Simulation summary

Within PET-OMat-S (machine-learned potential), BaPdSn₂ [Cmcm, #63] is found to have a volume of 28.8 Å³ per atom.
Within GGA-PBEsol, Al2TiO5 [Pnnm] is found to have a calculated direct gap E_g,dir of 3.704 eV.
Within PBE0-1/3+SOC, Cd2Hg2STe3 [P3m1] (+0.5% biaxial strain in the (0001) plane) is found to have a volume of 32.5 Å³ per atom.
Zn2ScPN4 [I-4] (on the lattice of Zn2GaPN4) was studied in MACE-MPA-0 (machine-learned potential), where its G_VRH equals 62.07 GPa, its VRH-averaged elastic modulus E equals 167.9 GPa, its c11 equals 260.2 GPa, its c12 equals 152.6 GPa, its c13 equals 167.9 GPa and its c33 equals 213.3 GPa.
Within mBEEF, Ti₅Ni₃ [Im-3m, #229] is found to have an average DOS within approximately ±0.2 eV of the Fermi level of 1.568 states/eV per atom.
CsLaCdCl₆ [P312, #149] was studied in HSE, where its volume equals 37.7 Å³ per atom.
ScTa5 [Cmmm] (at 1 GPa) was studied in HSEsol+SOC (remark: doubtful: it includes the strain energy of another functional's geometry), where its ΔH relative to Cm equals -64.05 meV atom⁻¹.
Within LDA+U, HoNiBi [F-43m, #216] is found to have a net magnetic moment μ of 1.17 μ_B/atom.
Within rev-vdW-DF2, Zr₂HfS₂Se₄ [P3m1, #156] is found to have an onset energy of strong light absorption (abs. coeff. 10/μm) of 1.271 eV, a R at 589 nm of 44.88 %, an index of refraction at 589 nm of 3.277, an extinction coefficient at 589 nm of 2.342, an index of refraction at 193 nm of 1.675 and an extinction coefficient at 193 nm of 1.796.
Zr₄HfWN₆ [C2/m, #12] was studied in PET-OMat-S (machine-learned potential), where its compression modulus equals 149 GPa.
In2Al6As7Bi [P3m1] was studied in GFN1-xTB (tight binding), where its lowest q = 0 optical phonon frequency ν_opt (minus sign if imaginary) equals -35.98 cm⁻¹.
TiAg₂Al₅ [I4/mmm, #139] (keeping the TiCo₂Al₅ lattice) was studied in HSE, where its compression modulus equals 222 GPa.